{"formula": "zinc-blende cadmium telluride", "case": "F_Te, charge -1, C2v symmetry, atom: the defect's F, with 2 Cd as neighbours", "xc": "r2SCAN meta-GGA", "Cd-F-Cd angle [degrees]": 153}
{"formula": "a CuInP2S6-type monolayer of CuInP2Se6", "case": "at -1% biaxial strain, in a form with no polar shift, on the polar form's lattice", "xc": "r2SCAN+rVV10", "remark": "not checked against measurements", "E_rel (reference: polar phase) [meV per 10-atom cell]": 83.31}
{"formula": "one Ge adatom on H/Si(100)-(2×1) with H–Si–Si–H dimers", "xc": "transition-state theory on r2SCAN+rVV10", "remark": "this method missed its lab check on barriers; the prefactor is assumed, and may be tenfold off", "per-path rate constant for hopping in the direction with the second-lowest barrier at 25 °C [s⁻¹]": 6.8e-10, "per-path rate constant for hopping in the direction with the second-lowest barrier at 100 °C [s⁻¹]": 2.2e-05, "per-path rate constant for hopping in the direction with the second-lowest barrier at 250 °C [s⁻¹]": 3.3, "per-path rate constant for hopping in the direction with the second-lowest barrier at 400 °C [s⁻¹]": 2600}
{"formula": "2H-aluminum nitride", "case": "Ca_Al-Li_Al pair, charge 0, spin 1/2, about C1 symmetry, nucleus: Al with 4 N at 1.84 to 1.96 Å, 2.79 Å from the atom with the most spin", "xc": "DD-PBE0 on HSE06 geometries", "remark": "the isotropic part lacks core polarization", "isotropic ²⁷Al HFCC [MHz]": -6.09, "²⁷Al anisotropic hyperfine constant b (A∥ = a + 2b) [MHz]": 2.03}
{"formula": "gas-phase dissociative ionization e⁻ + Mo(MeCp)(CO) → Mo(CO)⁺ + MeCp + 2 e⁻", "xc": "CCSD(T)//ωB97X-D3(BJ)", "remark": "not checked against measurements; a large triples correction; a ground state's spin is unsure", "thermochemical threshold at 0 K [eV]": 10.61}
{"formula": "one oxygen atom introduced into the amorphous Ti38B25N37 structure", "case": "one simulation cell, top saddle of the lowest-energy percolating diffusion path, with B at 1.39 Å, Ti at 1.92 Å and Ti at 1.99 Å, ZPE neglected", "xc": "PBEsol on rescaled r2SCAN geometries", "remark": "not checked against measurements; a cell of the glass isn't fully settled; the settled glass's own saddles weren't calculated, which makes the barrier unsure; for H in metallic glasses such barriers are mostly above the measured ones; a learned potential made the glass", "activation energy of permeability (per atom, from triplet-state O2 gas) [eV]": -2.05, "Ea,diff [eV]": 2.47}
{"formula": "a-In-Zn-O (cation ratio In:Zn = 5:1)", "case": "Zn atom (bonded to 4 O; 2.51 Å from the defect) at interstitial H (charge -1; as a hydroxyl; nearest metals Zn at 2.5 Å, Zn at 2.6 Å, In at 2.7 Å, In at 2.7 Å and In at 2.8 Å)", "xc": "HSE06 on r2SCAN geometries", "remark": "such values missed their lab check; a learned potential made the glass; it may ionize in a larger cell; metals trap two of the electrons, and in HSE06 such forms are almost never as stable as charge +1", "nuclear quadrupole coupling constant C_Q of ⁶⁷Zn [MHz]": -7.3}
{"formula": "amorphous Ga-Zn oxide (Ga:Zn = 5:1)", "case": "Ga atom (neighbours O at 1.79, 1.82, 1.89 and 1.90 Å; nearest metal Ga at 2.89 Å; 4.61 Å from the defect) at an O vacancy with two H 2.3 and 2.4 Å away (charge +1; as H2; the missing O was bonded to 3 Ga; the metals nearest to the vacant site are Ga at 1.7 Å, Ga at 2.6 Å, Ga at 2.8 Å, Ga at 2.9 Å and Ga at 3.4 Å)", "xc": "HSE06 on r2SCAN geometries", "remark": "a learned potential made the glass; this form is never the stable one in HSE06", "local s spin magnetization inside the PAW sphere [electrons]": 0.001, "atomic p spin population (PAW sphere) [electrons]": 0.001, "l = 2 spin population in the atom's PAW augmentation sphere [electrons]": 0.000}